DFT results

r2SCAN+rVV10//rev-vdW-DF2 run on dissociation of adsorbed MoOF4 into adsorbed MoOF3 and F on O-precovered Mo(110) (10.7 O atoms per nm²), 1.12 nm² cell (remark: the same calculation in rev-vdW-DF2 missed its lab check on clean surfaces' barriers; the layer rearranges into a higher form than its reference, and a lower one may exist; an adsorbed state may be short-lived; the layer has a lower arrangement that the search missed) finished: activation barrier from the adsorbed reactant = 0.44 eV
RPBE//rev-vdW-DF2 run on the reaction CH4* → CH3* + H* on Si-terminated C54-TiSi2(111) precovered with 10.3 CH3 per nm², 1.36 nm² cell (remark: the surface itself rearranges; the layer rearranges into a lower form than its reference; the layer has a lower arrangement that the search missed; the barrier may be too high, as the path starts above the reactants' lowest state; counts from the reactant's rearranged layer; the top may be too high, as its layer is in a higher form than the reactant's; may include a further rebuilding of the surface) finished: activation barrier from the adsorbed reactant = 3.91 eV
RPBE//rev-vdW-DF2 run on elementary step *SiCl2F → *SiClF + *Cl on tetragonal-phase MoSi2(110) with mixed Mo/Si termination (remark: the top lies below the separated reactants or products) finished: activation barrier from the adsorbed reactant = -0.13 eV
optB88-vdW//rev-vdW-DF2 run on dissociation of adsorbed WOF4 into adsorbed WF4 and O on H-covered, Si-terminated tetragonal WSi2(112) (7.2 H nm⁻²), 1.24 nm² cell (remark: the same calculation in rev-vdW-DF2 missed its lab check on clean surfaces' barriers; DFT didn't follow the whole path) finished: activation barrier from the adsorbed reactant = 1.24 eV, energy of the transition state relative to the gas-phase reactant = 0.63 eV
RPBE//rev-vdW-DF2 run on surface decomposition of Hf(CH3O)* to Hf* + CH3O* on the mixed Hf/N termination of HfN(100) finished: activation barrier from the adsorbed reactant = 1.29 eV
rev-vdW-DF2 run on CH3(a) → CH2(a) + H(a) on the Rh(100) facet (remark: this method missed its lab check) finished: activation barrier from the adsorbed reactant = 0.34 eV
RPBE//rev-vdW-DF2 run on the reaction Al(N(CH3)2)3* → Al(N(CH3)2)2* + N(CH3)2* on Al/Ni-terminated NiAl(110) precovered with 4.3 N(CH3)2 per nm², 1.64 nm² cell (remark: the barrier may be far too high, as the path may not begin at the reactant's lowest pose; the saddle has no imaginary mode on a rigid slab; the layer rearranges into a higher form than its reference, and a lower one may exist; the search may have missed a lower arrangement of the layer; the reactant is unbound in this method, so this means little) finished: activation barrier from the adsorbed reactant = 5.52 eV
optB88-vdW//rev-vdW-DF2 run on dissociation of Ru(acac)3* into Ru(acac)2* and acac* on Ru(0001) with 5.0 preadsorbed O atoms per nm², 1.59 nm² cell, acac: acetylacetonate (remark: the same calculation in rev-vdW-DF2 missed its lab check on clean surfaces' barriers; the barrier may be far too high, as the path may not begin at the reactant's lowest pose; DFT didn't follow the whole path) finished: activation barrier from the adsorbed reactant = 0.97 eV
rev-vdW-DF2 run on the reaction Al(CH3CH(CH2)CH3)2Cl* → Al(CH3CH(CH2)CH3)Cl* + CH3CH(CH2)CH3* on Al-terminated Ni2Al3(10-11) (remark: this method missed its lab check) finished: activation barrier from the adsorbed reactant = 0.37 eV, energy of the transition state relative to the gas-phase reactant = -1.61 eV
r2SCAN+rVV10//rev-vdW-DF2 run on reaction Al(N(CH3)2)3* → Al(N(CH3)2)2* + N(CH3)2* on Al-terminated RuAl(100) precovered with 2.5 (Cp) per nm², 1.61 nm² cell (remark: the same calculation in rev-vdW-DF2 missed its lab check on clean surfaces' barriers) finished: activation barrier from the adsorbed reactant = 1.03 eV
rev-vdW-DF2 run on surface reaction Zn(acac)(ads) → Zn(ads) + acac(ads) on Pt(111), acac: acetylacetonate (remark: this method missed its lab check) finished: activation barrier from the adsorbed reactant = 1.03 eV
rev-vdW-DF2 run on HCHO* → CH2* + O* step on iridium(111) carrying 2.5 preadsorbed N,N'-dimethylacetamidinate (Me-amd) ligands per nm², 1.61 nm² cell, Me-amd: N,N'-dimethylacetamidinate (remark: this method missed its lab check on clean surfaces' barriers) finished: activation barrier from the adsorbed reactant = 1.09 eV, reverse activation barrier from the separately adsorbed products = 1.13 eV
optB88-vdW//rev-vdW-DF2 run on the reaction CH3N(CH3)CH2C(CH3)O* → CH3N(CH3)CHC(CH3)O* + H* on Al/Cu-terminated η2-CuAl(001) (axes b < c < a) (remark: the same calculation in rev-vdW-DF2 missed its lab check; a much lower path may exist) finished: activation barrier from the adsorbed reactant = 1.37 eV, energy of the transition state relative to the gas-phase reactant = -1.64 eV
optB88-vdW//rev-vdW-DF2 run on reaction TiCl4* → TiCl3* + Cl* on Al-terminated γ-TiAl(110) precovered with 8.8 Cl per nm², 1.37 nm² cell (remark: the same calculation in rev-vdW-DF2 missed its lab check on clean surfaces' barriers; the surface itself rearranges; the layer has a lower arrangement that the search missed; the layer rearranges into a higher form than its reference, and a lower one may exist; the search may have missed a lower arrangement of the layer; may include a further rebuilding of the surface; the layer is metastable; only an estimate, as no saddle converged) finished: activation barrier from the adsorbed reactant = 2.91 eV
optB88-vdW//rev-vdW-DF2 run on Si2Cl6* → SiCl2SiCl3* + Cl* on Co/Si-terminated CoSi(100) with 1.3 iPr-amd per nm², 1.56 nm² cell, iPr-amd: N,N'-diisopropylacetamidinate (remark: the same calculation in rev-vdW-DF2 missed its lab check on clean surfaces' barriers) finished: activation barrier from the adsorbed reactant = 0.04 eV, energy of the transition state relative to the gas-phase reactant = -1.52 eV
optB88-vdW//rev-vdW-DF2 run on the reaction SiFCH3* → CH3* + SiF* on Si/Ti-terminated Ti5Si3(0001) (remark: the same calculation in rev-vdW-DF2 missed its lab check; the program warned about an electronic state) finished: activation barrier from the adsorbed reactant = 1.43 eV